Computed values

compound  space group  functional  D$_{calc}$ [g/cc]  ⟨d$_{NN}$⟩ [Å]  a-axis length [Å]  c [Å]  average distance from the Pt site to its 6 nearest neighbors [Å]
trigonal HfPtS$_{4}$  No. 164  r²SCAN+D3(BJ)  6.756  2.462  3.580  11.11  2.395